* GaCuSi2O6 [R3], (0001) in-plane biaxial strain of +2%: LDA E_strained − E_unstrained 11.10 meV/atom, avg. in-plane stress (+ = tension) 10.38 GPa